First-principles data

According to PBEsol on r²SCAN geometries, vacancy-mediated Co diffusion in MoP in P-6m2, No. 187 (on P's site, paired with a vacancy of P) has a magnetic moment of Co (at the transition state) of 0.83 μB. At the optB86b-vdW on r²SCAN geometries level, Co on Ta's site in Ta2AlC in P63/mmc shows a magnetic moment of Co of 0.59 μB.